According to r2SCAN, the neutral Mo vacancy (site 4 of 4) in Mo4 N5 Ta1 (Amm2) (50-atom cell, from the pure elements) has a defect formation energy of -0.69 eV.
At the r2SCAN level, a neutral Cd-on-Zn antisite in CdZn2STe2 (C222) (24-atom cell, from the pure elements) shows a defect formation energy of -0.09 eV.
At the r2SCAN level, the neutral S vacancy (site 2 of 2) in K2 Mn3 S4 (P2/c) (36-atom cell, from the pure elements) (remark: not the ground state) shows a defect formation energy of 3.82 eV.
At the r2SCAN level, a neutral Y self-interstitial in As3 Cu1 Ni4 Y2 (P-4m2) (30-atom cell, from the pure elements) shows a defect formation energy of 3.45 eV.
According to r2SCAN, the neutral W vacancy in Mo1 Te8 Ti1 W2 (P-6m2) (36-atom cell, from the pure elements) (remark: doubtful: it includes the strain energy of another functional's geometry) has a defect formation energy of 3.12 eV.
At the LDA level, the neutral Ru vacancy in Br1 Cl5 Cs2 Ru1 (I4mm) (36-atom cell, from the pure elements) (remark: doubtful: it includes the strain energy of another functional's geometry) shows a defect formation energy of 3.15 eV.
At the MACE-MPA-0 (machine-learned potential) level, the neutral O vacancy (next to 2 Ta) in O4 Sr2 Ta1 (I4/mmm) (35-atom cell, from the pure elements) shows a defect formation energy of 4.74 eV.
According to PET-OMat-S (machine-learned potential), neutral N in an interstitial position in Ge1 Hf2 Sb1 (R3m) (28-atom cell, from the pure elements) has a defect formation energy of -0.57 eV.
According to r²SCAN+SOC, the neutral La vacancy (site 1 of 2) in Ca1 La4 Te5 (I4/mmm) (50-atom cell, from the pure elements) (remark: doubtful: it includes the strain energy of another functional's geometry) has a defect formation energy of 1.45 eV.
According to HSE06, a neutral O vacancy (site 1 of 3) in KVS2O8 (C2/m) (36-atom cell, from the pure elements) (remark: doubtful: it includes the strain energy of another functional's geometry) has a defect formation energy of 3.11 eV.
According to mBEEF, a neutral Ir antisite on the Si site (next to 8 Ru) in Ir1 Ru7 Si8 (Fmmm) (32-atom cell, from the pure elements) (remark: doubtful: it includes the strain energy of another functional's geometry) has a defect formation energy of 2.80 eV.
According to r²SCAN+rVV10, the neutral Ti vacancy (5-fold site) in O8 Si1 Ti3 (Cm) (36-atom cell, from the pure elements) (remark: doubtful: it includes the strain energy of another functional's geometry) has a defect formation energy of 15.52 eV.
According to r²SCAN+D3(BJ)-ATM, neutral Cu in an interstitial position in S1 Se3 Zn4 (P3m1) (32-atom cell, from the pure elements) has a defect formation energy of 2.90 eV.
At the LAK level, the neutral Pd vacancy in H5 K3 Pd1 (P4/mbm) (36-atom cell, from the pure elements) (remark: doubtful: it includes the strain energy of another functional's geometry) shows a defect formation energy of 3.74 eV.
According to AM05, a neutral Cu vacancy in CaMg2Cu4 (I4/mmm) (28-atom cell, from the pure elements) (remark: doubtful: it includes the strain energy of another functional's geometry) has a defect formation energy of 0.71 eV.
According to PET-MAD-S 1.6 (machine-learned potential), the neutral Ti vacancy (site 4 of 5) in C3 N3 Nb1 Ti5 (P3m1) (48-atom cell, from the pure elements) has a defect formation energy of 5.56 eV.
At the r²SCAN+D3(BJ)-ATM level, the neutral Se vacancy (next to 1 Pt and 2 Sn) in a sheet of Pt2 Se10 Sn2 Ti1 (30-atom cell, from the pure elements) (remark: doubtful: it includes the strain energy of another functional's geometry) shows a defect formation energy of 1.92 eV.
At the PBEsol level, a neutral Si-on-Te antisite in a sheet of Si2Te3 (30-atom cell, Si-rich) shows a defect formation energy of 1.42 eV.
At the MACE-MPA-0 (machine-learned potential) level, the neutral Ge vacancy (site 4 of 4) in Ge7 Sn3 (I-4m2) (30-atom cell, Ge-rich) shows a defect formation energy of 0.30 eV.
At the LDA level, a neutral Te antisite on the Hg site (next to 2 Se and 2 Te) in Hg2 Se1 Te5 Zn4 (Cm) (36-atom cell, from the pure elements) shows a defect formation energy of 1.76 eV.
At the PET-OMAD-S (machine-learned potential) level, a neutral P self-interstitial in As1 In3 P1 Sb1 (P-4m2) (24-atom cell, from the pure elements) shows a defect formation energy of 1.91 eV.
At the PBEsol level, a neutral Ta-on-W antisite in Ta2WCN2 (P3m1) (24-atom cell, from the pure elements) shows a defect formation energy of -0.86 eV.
According to PBEsol, a neutral Sb antisite on the Al site (next to 3 As and 1 Sb) in Al1 As1 Ga1 Sb1 (R3m) (32-atom cell, from the pure elements) (remark: doubtful) has a defect formation energy of 1.77 eV.
According to r²SCAN+rVV10, a neutral Po antisite on the Cd site in cadmium polonide (F-43m) (32-atom cell, Cd-rich) has a defect formation energy of 3.44 eV.